Simulation summary

compound; space group; system; method; IP [eV]
La3FeSiS7; P63; (11-20) surface, ending in half a plane of Fe2Si2S2 over 2 S, from the bulk band edges; HSE06; 4.57